DFT results

According to r2SCAN, intrinsic part, bands filled at 300 K, HfZr4N5 (P63/mmc) has a spin Hall conductivity in r2SCAN of -205 ħ/e S/cm and a spin Hall conductivity in r2SCAN with the spin along its own flow of 162 ħ/e S/cm.
At the r2SCAN, intrinsic part, bands filled at 300 K level, HgSb2 (P-3m1) shows a spin Hall conductivity in r2SCAN of 737 ħ/e S/cm and a spin Hall conductivity in r2SCAN with the spin along its own flow of 225 ħ/e S/cm.
At the r2SCAN, intrinsic part, bands filled at 300 K level, ScTe3 (Cmcm) shows a spin Hall conductivity in r2SCAN of 100 ħ/e S/cm and a spin Hall conductivity in r2SCAN with the spin along its own flow of 138 ħ/e S/cm.
According to r2SCAN, intrinsic part, bands filled at 300 K, monoclinic Sb3Se2 (C2/m, no. 12) has a spin Hall conductivity in r2SCAN of 89 ħ/e S/cm and a spin Hall conductivity in r2SCAN with the spin along its own flow of 32 ħ/e S/cm.